DFT results

DFT (PBEsol) gives Ga(Ge) in alpha-Ge (charge -1) a distance from Ga to Ge (the 4 nearest Ge) of 2.43 Å.